Relaxed structures from a DFT study of Co on Al's site in Al7BN8 (Cm)

They can include metastable forms and reference structures, such as a clean host or a free molecule. Learned potentials proposed many of the starting structures, and made any amorphous part.

A periodic cell (Al41B6CoN48, charge +1, net moment 3 μB), relaxed in HSE06 with forces of up to 0.17 eV/Å left:
96
Lattice="9.7657 0 0.0055 4.8829 -9.1373 0.0027 -0.0177 0 -10.5579" pbc="T T T"
N 8.053 -9.117 -10.526
N 12.902 -6.095 -10.533
N 8.016 -3.056 -10.537
Al 9.896 -3.046 -10.533
Al 5.049 -0.005 -10.543
N 5.528 -7.585 -9.61
Co 7.423 -7.59 -9.615
N 10.376 -7.587 -9.633
Al 12.264 -7.58 -9.634
Al 2.487 -4.603 -9.645
N 10.363 -4.606 -9.64
N 5.487 -4.527 -9.635
Al 7.357 -4.516 -9.625
Al 7.382 -1.561 -9.639
Al 2.488 -1.478 -9.631
N 5.5 -1.548 -9.633
N 10.375 -1.488 -9.629
Al 9.862 -7.635 -7.859
Al 4.947 -4.582 -7.853
Al 9.835 -4.567 -7.857
Al 9.827 -1.552 -7.851
Al 4.952 -1.52 -7.856
N 7.874 -7.817 -7.786
Al 4.956 -7.606 -7.817
N 12.807 -7.496 -7.793
N 3.03 -4.714 -7.797
N 7.918 -4.453 -7.801
N 7.911 -1.666 -7.789
N 3.026 -1.409 -7.789
N 5.535 -6.09 -6.983
Al 7.362 -6.074 -6.984
N 10.582 -6.103 -7.014
B 12.219 -6.087 -6.991
Al 2.49 -3.064 -6.976
N 10.418 -3.058 -6.99
N 5.702 -3.049 -7.01
B 7.324 -3.036 -6.989
B 2.431 -0.059 -6.984
N 0.813 -0.022 -7.01
N 5.531 -0.004 -6.995
Al 7.376 -0.012 -6.978
N 12.734 -6.097 -5.404
N 7.854 -3.051 -5.407
N 2.969 -0.019 -5.413
Al 4.868 -6.091 -5.268
N 8.017 -6.106 -5.275
Al 9.898 -6.099 -5.253
N 3.132 -3.053 -5.255
Al 9.757 -3.055 -5.273
Al 5.01 -3.049 -5.251
Al 4.873 -0.01 -5.275
N 8.014 -0.006 -5.257
Al 0.124 -0.013 -5.249
Al 12.256 -7.655 -4.365
N 5.492 -7.594 -4.364
Al 7.372 -7.595 -4.383
N 10.374 -7.648 -4.358
N 5.498 -4.598 -4.358
Al 7.378 -4.609 -4.376
N 10.375 -4.551 -4.353
Al 2.491 -4.539 -4.363
Al 2.494 -1.568 -4.359
N 10.378 -1.559 -4.351
N 5.496 -1.501 -4.355
Al 7.378 -1.492 -4.361
Al 4.958 -7.631 -2.587
Al 9.846 -7.606 -2.581
Al 9.847 -4.582 -2.575
Al 4.956 -4.546 -2.585
Al 4.965 -1.535 -2.576
Al 9.851 -1.511 -2.572
N 12.809 -7.748 -2.515
N 7.919 -7.482 -2.536
N 7.922 -4.71 -2.525
N 3.038 -4.434 -2.513
N 3.043 -1.646 -2.507
N 7.932 -1.389 -2.511
N 5.708 -6.091 -1.754
B 7.328 -6.101 -1.78
N 5.558 -9.13 -1.706
Al 7.394 -9.121 -1.702
N 10.613 -9.136 -1.738
B 12.238 -9.133 -1.733
N 10.429 -6.097 -1.709
Al 12.274 -6.092 -1.704
B 2.458 -3.038 -1.715
N 5.553 -3.045 -1.712
Al 7.391 -3.048 -1.706
N 10.6 -3.045 -1.729
N 7.827 -6.109 -0.188
N 12.769 -9.131 -0.109
N 2.979 -3.037 -0.117
Al 5.029 -6.051 0.002
Al 9.785 -6.103 0
Al 4.881 -3.032 -0.002
Al 0.027 0 0

A periodic cell (Al41B6CoN48, charge +1, net moment 5 μB), relaxed in HSE06 with forces of up to 0.15 eV/Å left:
96
Lattice="9.7657 0 0.0055 4.8829 -9.1373 0.0027 -0.0177 0 -10.5579" pbc="T T T"
N 8.012 -9.128 -10.527
Al 9.93 -9.135 -10.535
N 12.907 -6.095 -10.53
N 8.011 -3.053 -10.534
Al 9.891 -3.051 -10.535
N 5.505 -7.644 -9.637
Co 7.384 -7.63 -9.635
N 10.378 -7.588 -9.631
Al 12.264 -7.582 -9.639
Al 2.491 -4.604 -9.642
N 10.371 -4.599 -9.632
N 5.488 -4.543 -9.634
Al 7.362 -4.516 -9.622
Al 7.368 -1.563 -9.64
Al 2.472 -1.503 -9.623
N 5.481 -1.548 -9.635
N 10.365 -1.498 -9.629
Al 9.872 -7.624 -7.852
Al 4.949 -4.581 -7.852
Al 9.84 -4.559 -7.851
Al 4.953 -1.515 -7.852
N 7.918 -7.766 -7.781
Al 4.954 -7.612 -7.826
N 12.808 -7.493 -7.797
N 3.033 -4.706 -7.796
N 7.92 -4.442 -7.797
N 7.908 -1.663 -7.793
Al 9.825 -1.546 -7.848
N 3.028 -1.396 -7.79
N 5.543 -6.094 -6.995
Al 7.375 -6.066 -6.976
N 10.595 -6.093 -7.012
B 12.224 -6.085 -6.989
Al 2.496 -3.057 -6.973
N 10.424 -3.05 -6.989
N 5.707 -3.048 -7.015
B 7.331 -3.037 -6.989
N 0.825 -0.014 -7.015
B 2.439 -0.049 -6.983
N 5.541 -0.002 -6.994
Al 7.383 -0.008 -6.977
N 12.74 -6.094 -5.404
N 7.856 -3.047 -5.406
N 2.974 -0.009 -5.414
Al 4.873 -6.093 -5.276
N 8.021 -6.098 -5.263
Al 9.902 -6.094 -5.254
N 3.136 -3.049 -5.253
Al 5.015 -3.049 -5.256
Al 9.757 -3.05 -5.274
Al 0.128 -0.008 -5.254
Al 4.878 -0.005 -5.278
N 8.017 -0.005 -5.255
Al 12.259 -7.652 -4.367
N 5.495 -7.592 -4.361
Al 7.374 -7.586 -4.379
N 10.376 -7.644 -4.356
N 5.497 -4.599 -4.359
Al 7.378 -4.604 -4.371
Al 2.493 -4.538 -4.365
N 10.376 -4.546 -4.353
Al 2.494 -1.564 -4.363
N 10.379 -1.554 -4.352
N 5.493 -1.5 -4.357
Al 7.375 -1.493 -4.364
Al 4.953 -7.631 -2.586
Al 9.847 -7.603 -2.58
Al 4.957 -4.553 -2.584
Al 9.847 -4.583 -2.575
Al 4.962 -1.538 -2.579
Al 9.841 -1.517 -2.577
N 12.802 -7.752 -2.515
N 7.92 -7.48 -2.524
N 7.922 -4.711 -2.517
N 3.039 -4.436 -2.515
N 3.04 -1.65 -2.508
N 7.922 -1.391 -2.513
B 7.333 -6.098 -1.769
Al 7.378 -9.129 -1.724
N 5.718 -6.096 -1.748
N 10.434 -6.095 -1.71
Al 12.276 -6.095 -1.701
B 2.456 -3.046 -1.718
N 5.548 -3.048 -1.713
Al 7.387 -3.049 -1.702
N 10.598 -3.047 -1.731
N 0.664 0 -1.717
N 5.714 0 -1.739
B 7.346 -0.002 -1.731
N 7.868 -6.087 -0.149
N 2.982 -3.038 -0.119
N 7.866 -0.003 -0.119
Al 5.031 -6.069 0.002
Al 9.797 -6.094 0.005
Al 4.883 -3.044 -0.002
Al 9.759 -0.026 -0.011

A periodic cell (Al41B6CoN48, charge +4, net moment 4 μB), relaxed in DD-RSH-CAM with forces of up to 0.22 eV/Å left:
96
Lattice="9.7657 0 0.0055 4.8829 -9.1373 0.0027 -0.0177 0 -10.5579" pbc="T T T"
N 8.011 -3.098 -10.527
Al 9.893 -3.084 -10.51
Al 5.069 -0.02 -10.54
Al 9.949 -6.129 -10.445
Co 7.256 -7.799 -9.679
N 5.42 -7.668 -9.653
N 10.533 -7.656 -9.668
Al 12.37 -7.609 -9.659
Al 7.351 -1.557 -9.654
Al 2.464 -1.539 -9.652
N 8.2 -6.144 -9.564
Al 2.529 -4.611 -9.633
N 5.512 -4.563 -9.648
N 10.425 -4.582 -9.587
N 5.463 -1.57 -9.629
N 10.358 -1.514 -9.639
Al 7.343 -4.405 -9.44
N 8.267 -6.801 -8.365
Al 10.065 -7.524 -7.923
Al 4.939 -4.57 -7.856
Al 9.786 -1.563 -7.869
Al 4.947 -7.613 -7.828
N 12.818 -7.484 -7.783
N 3.056 -4.707 -7.794
Al 9.852 -4.514 -7.822
N 7.883 -1.591 -7.803
Al 4.942 -1.493 -7.846
N 2.983 -1.405 -7.757
N 7.912 -4.221 -7.686
N 10.363 -9.078 -7.02
Al 12.231 -9.11 -6.983
N 5.562 -6.097 -7.015
B 12.244 -6.061 -6.972
N 10.642 -6.035 -6.995
Al 7.357 -5.84 -6.979
Al 2.483 -3.12 -6.958
N 5.681 -3.017 -7.012
B 7.332 -2.967 -6.975
N 10.424 -3.019 -6.963
N 0.845 -0.059 -6.996
B 2.284 -0.458 -6.787
N 2.931 -0.085 -5.457
N 12.737 -6.097 -5.393
N 7.841 -3.007 -5.373
Al 4.857 -6.096 -5.293
N 8.008 -6.114 -5.315
Al 9.893 -6.097 -5.268
Al 4.983 -3.056 -5.268
Al 9.734 -3.058 -5.264
Al 4.856 -0.005 -5.302
N 7.974 0.001 -5.259
N 3.111 -3.077 -5.245
Al 0.063 -0.019 -5.239
Al 7.324 -7.62 -4.493
N 5.466 -7.608 -4.385
N 10.332 -7.648 -4.366
Al 12.22 -7.648 -4.376
Al 2.469 -4.56 -4.364
N 5.493 -4.604 -4.382
Al 7.361 -4.587 -4.439
N 5.444 -1.5 -4.368
Al 7.312 -1.481 -4.416
N 10.35 -4.559 -4.344
Al 2.488 -1.62 -4.346
N 10.355 -1.56 -4.347
Al 4.903 -7.67 -2.618
Al 9.823 -7.602 -2.594
N 7.861 -7.463 -2.595
N 7.878 -4.795 -2.561
Al 9.829 -4.64 -2.579
Al 4.926 -4.545 -2.623
Al 10.063 -1.591 -2.565
Al 4.927 -1.542 -2.59
N 12.764 -7.757 -2.512
N 3.021 -4.447 -2.51
N 2.996 -1.663 -2.514
N 7.774 -1.38 -2.515
B 7.193 -6.13 -2.244
N 5.748 -6.118 -1.807
N 5.686 -0.006 -1.755
B 12.183 -9.079 -1.7
N 10.377 -6.121 -1.663
Al 12.245 -6.099 -1.698
Al 7.364 -3.158 -1.666
B 2.479 -3.108 -1.695
N 5.546 -3.053 -1.74
N 10.568 -3.123 -1.706
N 0.635 -0.023 -1.734
Al 2.483 -0.001 -1.735
N 7.863 -0.032 -0.162
N 2.998 -3.065 -0.132
Al 5.027 -6.08 -0.014
N 12.937 -6.09 0.001
Al 4.891 -3.053 -0.01
Al 9.729 -0.063 -0.025
N 3.168 -0.037 -0.009

A periodic cell (Al41B6CoN48, charge +3, net moment 3 μB), relaxed in DD-RSH-CAM:
96
Lattice="9.7657 0 0.0055 4.8829 -9.1373 0.0027 -0.0177 0 -10.5579" pbc="T T T"
Al 5.069 -0.021 -10.551
Al 9.949 -6.126 -10.451
N 8.004 -3.1 -10.536
Al 9.891 -3.073 -10.532
Co 7.256 -7.8 -9.69
N 5.42 -7.668 -9.652
N 10.534 -7.655 -9.673
Al 12.372 -7.624 -9.673
Al 7.357 -1.565 -9.651
N 8.2 -6.145 -9.571
Al 2.525 -4.609 -9.637
N 5.505 -4.567 -9.643
N 10.421 -4.575 -9.595
N 5.466 -1.57 -9.631
Al 2.462 -1.541 -9.645
N 10.36 -1.513 -9.635
Al 7.339 -4.404 -9.45
N 8.266 -6.806 -8.369
Al 10.069 -7.526 -7.928
Al 4.942 -4.57 -7.854
Al 9.787 -1.562 -7.868
Al 4.948 -7.619 -7.825
N 12.818 -7.496 -7.789
N 3.056 -4.707 -7.791
Al 9.85 -4.51 -7.826
N 7.886 -1.597 -7.795
Al 4.947 -1.494 -7.848
N 7.912 -4.226 -7.69
N 2.989 -1.406 -7.749
N 10.364 -9.077 -7.021
Al 12.233 -9.121 -6.973
N 5.56 -6.1 -7.015
B 12.245 -6.054 -6.97
N 10.64 -6.034 -6.999
Al 7.356 -5.843 -6.983
Al 2.485 -3.117 -6.95
N 5.678 -3.017 -7.007
B 7.334 -2.966 -6.962
N 10.426 -3.019 -6.964
N 0.851 -0.059 -6.991
B 2.291 -0.455 -6.775
N 12.74 -6.096 -5.403
N 7.844 -3.006 -5.374
N 2.938 -0.086 -5.447
Al 4.861 -6.096 -5.29
N 8.008 -6.113 -5.318
Al 9.893 -6.095 -5.266
Al 4.989 -3.047 -5.257
Al 9.741 -3.043 -5.256
Al 4.866 -0.015 -5.295
N 7.974 -0.005 -5.254
N 3.113 -3.073 -5.238
Al 0.066 -0.027 -5.23
Al 7.329 -7.62 -4.487
Al 12.224 -7.651 -4.377
N 5.47 -7.606 -4.387
N 10.333 -7.646 -4.368
Al 2.467 -4.559 -4.363
N 5.492 -4.604 -4.378
Al 7.363 -4.582 -4.434
N 5.46 -1.499 -4.363
N 10.348 -4.558 -4.348
Al 2.465 -1.627 -4.315
N 10.362 -1.555 -4.338
Al 7.34 -1.485 -4.347
Al 4.912 -7.674 -2.615
Al 9.832 -7.607 -2.589
N 7.871 -7.461 -2.597
N 7.876 -4.783 -2.565
Al 9.832 -4.611 -2.575
Al 4.916 -4.542 -2.615
Al 4.947 -1.552 -2.584
Al 9.814 -1.54 -2.572
N 12.774 -7.759 -2.53
N 3.01 -4.46 -2.518
N 3.026 -1.671 -2.506
N 7.898 -1.426 -2.511
B 7.199 -6.119 -2.245
N 5.751 -6.115 -1.81
N 5.688 -0.013 -1.758
N 10.375 -6.11 -1.667
Al 12.244 -6.112 -1.707
B 2.438 -3.072 -1.715
N 5.528 -3.07 -1.722
Al 7.352 -3.082 -1.7
N 10.57 -3.071 -1.729
N 0.65 -0.015 -1.732
Al 2.472 -0.021 -1.747
B 7.328 -0.032 -1.738
N 7.869 -0.052 -0.16
N 2.984 -3.062 -0.121
Al 5.03 -6.079 -0.021
N 12.937 -6.093 -0.001
Al 4.878 -3.057 -0.009
Al 9.734 -0.068 -0.037
N 3.169 -0.043 -0.01

A periodic cell (Al41B6CoN48, charge +2, net moment 4 μB), relaxed in DD-RSH-CAM with forces of up to 0.14 eV/Å left:
96
Lattice="9.7657 0 0.0055 4.8829 -9.1373 0.0027 -0.0177 0 -10.5579" pbc="T T T"
N 12.905 -6.09 -10.544
N 8.009 -3.037 -10.534
Al 9.889 -3.05 -10.533
N 3.143 -0.016 -10.54
Al 5.052 -0.003 -10.546
Co 7.356 -7.668 -9.668
N 10.438 -7.589 -9.676
Al 12.311 -7.594 -9.665
N 5.484 -7.64 -9.642
Al 2.491 -4.616 -9.641
N 10.366 -4.598 -9.626
N 5.488 -4.547 -9.631
Al 7.344 -4.467 -9.608
Al 2.462 -1.509 -9.628
N 5.461 -1.549 -9.621
Al 7.353 -1.548 -9.642
N 10.362 -1.499 -9.619
N 8.16 -7.186 -8.057
Al 10.024 -7.542 -7.89
Al 4.948 -4.579 -7.853
Al 9.792 -1.574 -7.858
Al 4.967 -7.617 -7.827
N 12.826 -7.521 -7.804
N 3.047 -4.714 -7.792
Al 9.84 -4.547 -7.848
N 7.918 -4.344 -7.794
N 7.89 -1.637 -7.789
Al 4.953 -1.503 -7.837
N 2.994 -1.411 -7.728
N 10.396 -9.099 -7.011
Al 12.254 -9.136 -6.972
N 5.553 -6.097 -6.991
N 10.651 -6.047 -6.991
B 12.236 -6.047 -6.958
N 5.692 -3.036 -7.01
B 7.329 -3.004 -6.993
N 10.422 -3.05 -6.979
N 0.853 -0.069 -6.978
Al 7.366 -5.905 -6.947
Al 2.486 -3.125 -6.946
B 2.302 -0.447 -6.756
N 12.75 -6.097 -5.395
N 7.852 -3.041 -5.4
N 2.945 -0.08 -5.426
Al 4.875 -6.097 -5.269
N 8.016 -6.1 -5.262
Al 9.9 -6.093 -5.253
Al 5.008 -3.055 -5.25
Al 9.749 -3.054 -5.264
Al 4.873 -0.02 -5.292
N 7.996 -0.009 -5.253
N 3.127 -3.071 -5.237
Al 0.09 -0.018 -5.215
N 10.355 -7.656 -4.375
Al 12.245 -7.655 -4.365
N 5.488 -7.602 -4.366
Al 7.355 -7.595 -4.391
N 5.499 -4.601 -4.357
Al 7.374 -4.598 -4.367
N 10.374 -4.55 -4.352
N 5.481 -1.503 -4.362
Al 7.362 -1.497 -4.359
Al 2.489 -4.556 -4.347
Al 2.48 -1.624 -4.303
N 10.372 -1.562 -4.336
Al 4.951 -7.637 -2.587
Al 9.843 -7.61 -2.593
Al 4.953 -4.553 -2.582
Al 9.853 -4.583 -2.578
Al 4.964 -1.543 -2.578
Al 9.83 -1.521 -2.562
N 12.802 -7.756 -2.523
N 7.914 -7.49 -2.544
N 7.923 -4.704 -2.524
N 3.038 -4.439 -2.506
N 3.042 -1.664 -2.493
N 7.916 -1.398 -2.518
N 5.714 -6.099 -1.756
B 7.324 -6.084 -1.825
N 10.441 -6.099 -1.736
Al 12.279 -6.102 -1.711
B 2.452 -3.057 -1.706
N 5.543 -3.051 -1.707
N 10.593 -3.052 -1.723
Al 7.377 -3.044 -1.698
N 0.666 -0.003 -1.715
Al 2.498 -0.006 -1.726
N 5.71 -0.004 -1.747
B 7.339 -0.009 -1.736
N 7.919 -5.946 -0.287
N 2.978 -3.051 -0.095
N 7.872 -0.015 -0.131
Al 5.017 -6.067 -0.005
Al 9.859 -6.095 -0.013
Al 4.873 -3.045 0.003
Al 9.755 -0.031 -0.013

A periodic cell (Al41B6CoN48, net moment 4 μB), relaxed in DD-RSH-CAM:
96
Lattice="9.7657 0 0.0055 4.8829 -9.1373 0.0027 -0.0177 0 -10.5579" pbc="T T T"
Al 4.995 -6.084 -10.539
N 12.882 -6.09 -10.533
N 8.012 -3.045 -10.536
Al 9.89 -3.045 -10.533
Al 5.029 -0.008 -10.541
Al 7.366 -4.532 -9.651
N 5.446 -7.629 -9.628
Co 7.389 -7.639 -9.634
N 10.363 -7.588 -9.63
Al 12.255 -7.58 -9.64
Al 2.483 -4.603 -9.648
N 10.368 -4.595 -9.635
N 5.486 -4.543 -9.636
N 5.496 -1.554 -9.633
Al 7.373 -1.561 -9.643
Al 2.489 -1.494 -9.647
N 10.373 -1.495 -9.633
Al 4.955 -4.585 -7.856
Al 9.835 -4.562 -7.856
Al 4.954 -1.517 -7.857
Al 9.84 -1.539 -7.852
Al 4.943 -7.603 -7.845
Al 9.844 -7.635 -7.844
N 12.792 -7.49 -7.789
N 3.032 -4.706 -7.8
N 7.917 -4.456 -7.804
N 7.919 -1.658 -7.795
N 3.035 -1.403 -7.798
N 7.92 -7.78 -7.74
N 5.541 -6.094 -6.989
Al 7.378 -6.097 -6.972
N 10.586 -6.094 -7.009
B 12.217 -6.094 -6.991
Al 2.499 -3.052 -6.982
N 10.425 -3.052 -6.993
N 5.708 -3.049 -7.013
B 7.334 -3.044 -6.994
N 0.82 -0.004 -7.012
B 2.455 -0.001 -6.987
N 5.544 -0.01 -6.989
Al 7.381 -0.007 -6.975
N 12.744 -6.095 -5.397
N 7.862 -3.049 -5.406
N 2.978 -0.012 -5.388
Al 4.877 -6.094 -5.275
N 8.017 -6.093 -5.251
Al 9.896 -6.094 -5.253
N 3.135 -3.051 -5.258
Al 5.013 -3.049 -5.257
Al 9.762 -3.05 -5.279
Al 0.132 -0.005 -5.256
Al 4.876 -0.006 -5.275
N 8.019 -0.004 -5.253
Al 12.26 -7.652 -4.364
N 5.495 -7.592 -4.356
Al 7.377 -7.585 -4.364
N 10.378 -7.643 -4.356
N 5.494 -4.595 -4.358
Al 7.375 -4.602 -4.37
Al 2.495 -4.538 -4.369
N 10.38 -4.545 -4.357
Al 2.493 -1.566 -4.366
N 10.377 -1.554 -4.353
N 5.498 -1.503 -4.356
Al 7.379 -1.492 -4.366
Al 4.964 -7.628 -2.576
Al 9.844 -7.605 -2.577
Al 4.962 -4.556 -2.579
Al 9.844 -4.581 -2.579
Al 4.961 -1.538 -2.578
Al 9.847 -1.511 -2.573
N 12.809 -7.746 -2.516
N 7.924 -7.487 -2.521
N 7.925 -4.688 -2.531
N 3.043 -4.444 -2.523
N 3.04 -1.66 -2.522
N 7.927 -1.394 -2.518
N 5.71 -6.089 -1.738
B 7.344 -6.084 -1.724
N 10.434 -6.093 -1.719
Al 12.272 -6.093 -1.701
B 2.46 -3.046 -1.721
N 5.55 -3.045 -1.713
Al 7.39 -3.045 -1.702
N 10.598 -3.047 -1.732
N 0.67 0 -1.713
Al 2.51 -0.004 -1.707
N 5.722 -0.001 -1.742
B 7.346 -0.001 -1.726
N 7.872 -6.064 -0.174
N 2.986 -3.051 -0.125
N 7.865 -0.003 -0.12
Al 9.774 -6.09 -0.006
Al 4.886 -3.045 0.001
Al 0 0.001 -0.001
N 3.18 -0.034 0.002

A periodic cell (Al41B6CoN48, charge -1, net moment 3 μB), relaxed in DD-RSH-CAM with forces of up to 0.14 eV/Å left:
96
Lattice="9.7657 0 0.0055 4.8829 -9.1373 0.0027 -0.0177 0 -10.5579" pbc="T T T"
Al 4.987 -6.098 -10.533
N 12.867 -6.08 -10.541
N 8.013 -3.029 -10.537
Al 9.889 -3.047 -10.531
Al 5.012 -0.011 -10.539
Al 2.477 -4.605 -9.652
Al 7.372 -4.537 -9.673
Al 2.497 -1.488 -9.659
N 5.334 -7.64 -9.63
Co 7.375 -7.637 -9.627
N 10.368 -7.59 -9.628
Al 12.269 -7.58 -9.643
N 10.366 -4.596 -9.632
N 5.485 -4.546 -9.638
N 5.504 -1.559 -9.629
Al 7.373 -1.555 -9.646
N 10.375 -1.5 -9.635
Al 4.939 -7.604 -7.856
Al 4.959 -4.59 -7.861
Al 9.833 -4.564 -7.857
Al 4.956 -1.519 -7.858
Al 9.852 -1.531 -7.855
Al 9.828 -7.645 -7.839
N 12.778 -7.483 -7.772
N 3.034 -4.706 -7.802
N 7.915 -4.454 -7.805
N 7.927 -1.653 -7.798
N 3.042 -1.408 -7.799
N 7.952 -7.781 -7.639
N 5.707 -9.135 -7.004
B 7.357 -9.105 -6.968
N 5.542 -6.095 -6.99
Al 7.386 -6.117 -6.965
N 10.586 -6.093 -7.008
B 12.213 -6.104 -6.993
Al 2.502 -3.05 -6.988
N 5.711 -3.053 -7.015
B 7.34 -3.053 -7.002
N 10.427 -3.051 -6.996
N 5.552 -0.02 -6.983
Al 7.383 -0.005 -6.972
N 12.748 -6.096 -5.391
N 7.865 -3.046 -5.411
N 2.98 -0.021 -5.353
Al 4.881 -6.096 -5.278
Al 9.891 -6.095 -5.255
N 3.136 -3.055 -5.263
Al 9.764 -3.051 -5.283
Al 5.014 -3.048 -5.261
Al 0.137 -0.003 -5.256
Al 4.875 -0.007 -5.274
N 8.015 -6.081 -5.235
N 8.023 -0.004 -5.249
Al 12.262 -7.652 -4.361
N 5.497 -7.591 -4.353
Al 7.381 -7.581 -4.354
N 10.381 -7.643 -4.356
N 5.49 -4.593 -4.358
Al 7.371 -4.592 -4.372
Al 2.496 -4.54 -4.372
N 10.382 -4.545 -4.359
Al 2.49 -1.574 -4.363
N 10.373 -1.557 -4.353
N 5.499 -1.506 -4.354
Al 7.38 -1.493 -4.367
Al 4.97 -7.625 -2.57
Al 9.84 -7.606 -2.574
N 7.925 -4.659 -2.554
Al 4.962 -4.556 -2.575
Al 9.839 -4.579 -2.581
Al 4.954 -1.537 -2.574
Al 9.846 -1.512 -2.572
N 12.813 -7.742 -2.518
N 7.927 -7.487 -2.521
N 3.044 -4.448 -2.531
N 3.035 -1.676 -2.535
N 7.927 -1.394 -2.524
N 5.71 -6.084 -1.736
B 7.356 -6.059 -1.702
N 10.436 -6.092 -1.729
Al 12.269 -6.092 -1.703
B 2.463 -3.048 -1.721
N 5.55 -3.043 -1.712
Al 7.391 -3.038 -1.702
N 10.598 -3.049 -1.732
N 0.671 -0.004 -1.719
Al 2.516 -0.01 -1.698
N 5.725 -0.002 -1.747
B 7.343 -0.003 -1.72
N 7.897 -5.982 -0.22
N 2.986 -3.067 -0.129
N 7.857 -0.01 -0.135
Al 14.644 -9.135 0.007
Al 9.757 -6.093 -0.011
Al 4.883 -3.046 0.004
N 3.202 -0.1 -0.038

A periodic cell (Al41B6CoN48, charge -2, net moment 2 μB), relaxed in DD-RSH-CAM with forces of up to 0.20 eV/Å left:
96
Lattice="9.7657 0 0.0055 4.8829 -9.1373 0.0027 -0.0177 0 -10.5579" pbc="T T T"
Al -0.008 -0.001 -10.555
Al 5.009 -6.104 -10.528
N 12.876 -6.081 -10.544
N 7.998 -3.063 -10.519
Al 9.87 -3.057 -10.525
Al 4.867 -3.049 -10.549
Al 4.995 -0.002 -10.528
Al 2.497 -1.464 -9.65
N 5.339 -7.647 -9.635
N 10.388 -7.595 -9.63
Al 12.287 -7.586 -9.641
Al 2.479 -4.607 -9.649
Al 7.386 -4.637 -9.626
N 10.365 -4.599 -9.63
N 5.48 -4.544 -9.64
N 5.501 -1.557 -9.631
Al 7.374 -1.569 -9.641
N 10.374 -1.511 -9.635
Co 7.447 -7.485 -9.535
Al 4.964 -7.601 -7.864
Al 4.965 -4.59 -7.863
Al 9.807 -4.561 -7.855
Al 4.953 -1.517 -7.857
Al 9.849 -1.53 -7.853
Al 9.813 -7.646 -7.847
N 12.788 -7.481 -7.765
N 3.032 -4.712 -7.797
N 7.93 -1.621 -7.797
N 3.046 -1.446 -7.796
N 7.906 -4.337 -7.745
N 7.962 -7.872 -7.584
Al 7.396 -6.123 -7.091
Al 12.267 -9.135 -6.969
N 5.54 -6.092 -6.989
N 10.588 -6.095 -7.01
B 12.216 -6.109 -7.004
Al 2.496 -3.065 -6.986
N 10.424 -3.05 -6.988
N 5.701 -3.04 -7.009
B 7.35 -3.036 -6.998
N 0.82 -0.01 -6.994
B 2.478 -0.002 -6.955
N 5.556 -0.02 -6.98
N 12.746 -6.098 -5.39
N 7.861 -3.021 -5.396
Al 4.885 -6.095 -5.286
N 8.004 -6.081 -5.292
Al 9.875 -6.097 -5.268
N 3.129 -3.058 -5.255
Al 5.007 -3.042 -5.261
Al 9.757 -3.049 -5.278
Al 0.131 -0.007 -5.253
N 2.977 -0.049 -5.34
Al 4.872 -0.007 -5.275
N 8.017 -0.001 -5.241
N 5.499 -7.592 -4.363
Al 7.386 -7.581 -4.392
N 10.382 -7.64 -4.364
Al 12.262 -7.648 -4.359
N 5.489 -4.59 -4.369
Al 7.372 -4.592 -4.41
N 10.381 -4.551 -4.365
Al 2.494 -4.547 -4.37
Al 7.374 -1.491 -4.354
Al 2.486 -1.582 -4.343
N 10.369 -1.558 -4.343
N 5.492 -1.503 -4.345
Al 4.974 -7.625 -2.579
Al 9.839 -7.605 -2.583
N 7.93 -7.5 -2.564
N 7.924 -4.65 -2.595
Al 4.963 -4.555 -2.584
Al 9.835 -4.585 -2.586
Al 4.951 -1.536 -2.565
Al 9.842 -1.514 -2.563
N 12.817 -7.744 -2.517
N 3.046 -4.449 -2.53
N 3.031 -1.673 -2.514
N 7.923 -1.397 -2.512
N 5.703 -6.082 -1.754
Al 7.394 -9.122 -1.679
B 7.362 -6.062 -1.747
N 10.44 -6.095 -1.731
Al 12.271 -6.094 -1.703
Al 7.39 -3.059 -1.691
N 10.591 -3.053 -1.727
B 2.462 -3.041 -1.711
N 5.547 -3.046 -1.711
N 0.668 -0.002 -1.722
N 5.719 -0.001 -1.738
B 7.341 -0.014 -1.709
N 7.913 -5.974 -0.331
N 2.98 -3.058 -0.127
N 7.864 -0.019 -0.14
Al 9.745 -6.101 -0.006
N 3.178 -0.047 -0.011
